[DFT (PBEsol)] Pt2GeSi (Pmc21): lattice constant a = 3.652 Å, lattice constant b = 6.030 Å, lattice constant c = 5.662 Å, density = 13.07 g/cm³, mean distance to the nearest neighbour = 2.441 Å, shortest distance between two atoms = 2.404 Å
[DFT (PBE)] MgCdZnO₃ (P3m1, #156), (11-20)-oriented surface, 4.7 Å film: mean distance to the nearest neighbour = 1.941 Å, distance between the film's outermost nuclei = 3.729 Å, shortest distance between two atoms = 1.811 Å
[DFT (PBEsol)] Ti6AlSiC4 (P-6m2), neutral C vacancy (site 2 of 2), 48-atom cell: density of states within about 0.4 eV of the Fermi level = 0.361 states/eV per atom
[DFT (r2SCAN)] MoFe₂B₄ (Immm, #71), (001)-oriented surface, 6.3 Å film (remark: doubtful): work function = 4.32 eV
[DFT (PBEsol)] In2O3 (C2/m), (100) surface, 17.4 Å film: ionization energy = 6.43 eV; vs lab value: In2O3 (Ia-3): ionisation energy 8.15 eV
[DFT (PBE)] ScCuTe2 (P3m1), (11-20) surface, 4.2 Å film: mean distance to the nearest neighbour = 2.633 Å, distance between the film's outermost nuclei = 2.731 Å, shortest distance between two atoms = 2.566 Å
[SevenNet-0 (machine-learned potential)] CoPt3Si4 (Pm), neutral Si interstitial, 32-atom cell, from the pure elements: formation energy = 1.78 eV
[HSE06@PBE] molybdite (molybdenum(VI) oxide), 2D form, 1 layer: ionization energy = 9.57 eV; vs lab value: MoO3 (Pnma): ionisation energy 9.5 eV
[HSE03] ZrSnSi₂O₈ (Cm, #8): theoretical band gap = 4.94 eV
[DFT (PBE)] HfMoN₂ (P-6m2, #187), (11-20)-oriented surface, 8.9 Å film: density of states within about 0.2 eV of the Fermi level = 0.456 states/eV per atom
[PET-OMat-S+D3(BJ) (machine-learned potential)] WSSe (P-6m2, #187), Cr on the W site (next to 6 Se), 1 in 12: substitution energy = 0.15 eV
[DFT-LDA] SrZrO₂ (R3m, #160), (11-20)-oriented surface, 7.3 Å film: surface energy = 0.69 J/m2
[r2SCAN+rVV10] ordered GeS₀.₂₅Te₀.₂₅Se₀.₅ (Pm, #6): hole mass (harmonic mean over directions) = 0.574 m_e
[DFT (PBEsol)] niobium phosphide (I4₁md, #109), (110)-oriented surface, 8.2 Å film: work function = 3.99 eV
[DFT (PBE)] Mn₂NiZn (P4/mmm, #123), (110)-oriented surface, 4.1 Å film: mean distance to the nearest neighbour = 2.472 Å, distance between the film's outermost nuclei = 2.173 Å, shortest distance between two atoms = 2.418 Å
[DFT (PBE)] fluorite-type titanium hydride, (111)-oriented surface, 17.9 Å film: work function = 4.15 eV
[DFT (PBEsol)] wurtzite mercury sulfide, (11-20)-oriented surface, 10.4 Å film: mean distance to the nearest neighbour = 2.448 Å, distance between the film's outermost nuclei = 8.374 Å, shortest distance between two atoms = 2.350 Å
[SCAN] ordered Ge₀.₇₅Si₀.₂₅O₂ (Cmmm, #65), As on the O site (site 3 of 3), 1 in 16: theoretical widest gap near the Fermi level = 0.830 eV, theoretical gap between filled and empty levels = 0.830 eV
[HSE06@PBE] ordered Mg₀.₅Cd₀.₅Te (P3m1, #156): theoretical widest gap near the Fermi level = 1.972 eV, theoretical gap between filled and empty levels = 1.972 eV
[DFT-LDA] palladium diarsenide (C2/c, #15), Pt on the Pd site, 1 in 18: lattice constant a = 6.922 Å, lattice constant b = 6.160 Å, lattice constant c = 6.147 Å, mean distance from the doped site to its 4 nearest neighbours = 2.409 Å, change in volume per atom = 0.093 %
[DFT (PBEsol)] hcp technetium, (10-10)-oriented surface, 9.4 Å film: density of states within about 0.2 eV of the Fermi level = 1.038 states/eV per atom
[DFT-LDA] AlAs, (10-10) film, about 14 Å thick, with P for the outermost As: ionization energy = 5.56 eV
[rev-vdW-DF2] CdI2-type platinum dioxide: volume = 11.7 Å³/atom
[DFT (PBE)] ordered Cd₀.₆Zn₀.₄S₀.₆Se₀.₄ (R3m, #160): mean electron effective mass = 0.11 m_e
[DFT (PBE)] GeSi2N4 (P21/m): theoretical smallest direct gap = 3.528 eV
[PET-OMAD-S+D3(BJ) (machine-learned potential)] ordered GaP₀.₈As₀.₂ (R3m, #160), (11-20)-oriented surface, 3.9 Å film: surface energy = 0.95 J/m2
[optB88-vdW] Mo3ReTe8 (Pmm2), neutral Mo-on-Te antisite (site 4 of 4), 24-atom cell, from the pure elements (remark: doubtful: it includes the strain energy of another functional's geometry): formation energy = 3.83 eV
[DFT (PBE)] dinickel boride (I4/mcm, #140), (101)-oriented surface, 8.1 Å film: work function = 4.83 eV
[MS2] PbSb2Te4, In substituting for Pb in a sheet, 1 in 4 (remark: doubtful: the moment doesn't fit the electron count, so bands are partly filled on this k-mesh): theoretical widest gap near the Fermi level = 0.306 eV, theoretical gap between filled and empty levels = 0.000 eV
[DFT (r2SCAN)] ZnSnAsSb (R3m, #160), neutral As antisite on the Sn site, 28-atom cell: density of states within about 0.4 eV of the Fermi level = 0.115 states/eV per atom
[DFT (PBE)] RhPb₂ (I4/mcm, #140), (101)-oriented surface, 6.7 Å film: mean distance to the nearest neighbour = 2.784 Å, distance between the film's outermost nuclei = 5.074 Å, shortest distance between two atoms = 2.715 Å
[DFT (PBEsol)] ordered CsIn₀.₅Al₀.₅Br₂Cl (I4/mmm, #139): volume = 33.0 Å³/atom